First-principles data

## hafnon (hafnium silicate), fluorine–vacancy complex (F$_\text{O}$–v$_\text{O}$), charge 0, spin 1/2, about Cs symmetry, nucleus: Hf with 7 O at 2.08 to 2.27 Å, 2.98 Å from the atom with the most spin
HSE results
remark: hardly checked against measurements for such a metal; this charge is never the stable one; the orbital term is left out, and may be large; the isotropic part lacks core polarization
Hf-177 isotropic HFCC: 45.6 MHz
¹⁷⁷Hf anisotropic hyperfine parameter b (A∥ = a + 2b): 2.62 MHz

## HfO2 in Pca21, C on O's site next to Sc on Hf's site, charge 0, spin 1/2, on the O site with 3 Hf at a mean 2.10 Å, about C1 symmetry, nucleus: Hf with 6 O at 2.08 to 2.31 Å and 1 C at 2.35 Å, 2.35 Å from the atom with the most spin
r²SCAN on HSE06 geometries results
remark: this charge is never the stable one; the electron may be partly the host's own; the isotropic part lacks core polarization
Hf-177 isotropic HFCC: 99.5 MHz
¹⁷⁷Hf anisotropic hyperfine parameter b (A∥ = a + 2b): 7.40 MHz

## HfZrO4 in Pc, Mg on Hf's site next to Sr on Hf's site, polar orthorhombic phase, Hf and Zr in alternate (001) planes, charge -1, spin 1/2, about C1 symmetry, nucleus: Hf with 7 O at 2.05 to 2.27 Å, 4.56 Å from the atom with the most spin
HSE results
remark: this charge is never the stable one; the isotropic part lacks core polarization
Hf-177 isotropic HFCC: 0.64 MHz
¹⁷⁷Hf anisotropic hyperfine parameter b (A∥ = a + 2b): 0.20 MHz